Computed values

compound  symmetry  system  method  remark  E_vac − EF [eV]
AgBrCl  -  neutral Br-on-Cl antisite defect (BrCl) in a sheet, 36-atom host supercell  r2SCAN+D3(BJ)-ATM  doubtful  6.50
Ta3Te4  P63/m  (0001) surface, 7.1 Å film  DFT-HSE06  -  4.79
MnCoSn4  -  (100)-cut slab, thickness of about 10 Å, with substitution of the outermost Sn by Al  DFT-PBEsol  -  4.08
LuRhSn  P-62m  (10-10) facet, 13.0 Å thick film  DFT-r2SCAN  -  3.87
SrRh2Ga2  I4/mmm  (100) facet, 8.6 Å thick film  HISS+SOC  -  3.56
InSbSe2  R-3m  (10-10) surface, 4.8 Å film  TASK  -  4.47
Pd6ZnIn5  C2/m  (010) facet, 13.7 Å thick film  DFT (LDA)  -  4.63
MgIn3Sn2  Cmmm  (010) facet, 14.3 Å thick film  DFT-r2SCAN  -  4.21